DFT results

According to PBE, sulvanite-type copper tantalum selenide has a magnetic moment per atom of 0.0 Bohr magnetons per atom.
At the r2SCAN+rVV10 level, wurtz-stannite Cu₂MgS₄Si shows a magnetic moment per atom of 0.0 Bohr magnetons per atom.
At the HSE06 level, ClF₃Th (space group Cmcm) shows a magnetic moment per atom of 0.0 Bohr magnetons per atom.
At the r²SCAN level, Sb₂TlZn₂ (space group I4/mmm) shows a magnetic moment per atom of 0.0 Bohr magnetons per atom.
According to r²SCAN, BaCuFeH₆ (space group F4̄3m) has a magnetic moment per atom of 0.0 Bohr magnetons per atom.
At the r²SCAN level, lithium arsenide (space group P6₃/mmc) shows a magnetic moment per atom of 0.0 Bohr magnetons per atom.
According to r²SCAN, GdIr3 (space group R-3m) has a magnetic moment per atom of 1.7 Bohr magnetons per atom.
At the r²SCAN level, Al₃C₃Sc (space group P6₃/mmc) shows a magnetic moment per atom of 0.0 Bohr magnetons per atom.